Computed values

At the rev-vdW-DF2 on r2SCAN+rVV10 geometries level, one Br atom on free-standing monolayer h-BN with a four-atom hole (one B and its three neighbours) (remark: r2SCAN+rVV10 missed the one such barrier measured; bonds of the sheet break open; partly strain, at r2SCAN+rVV10's lattice constant) shows a sheet-crossing barrier Eb referenced to the landing site of 1.55 eV, a relative energy ΔE at the permeation TS (vs. free atom) of -0.02 eV, an energy at the through-sheet transition state with respect to half a Br₂ molecule of 1.22 eV and an energy relative to an adatom on the pristine sheet, at the transition state for passing through of 0.57 eV.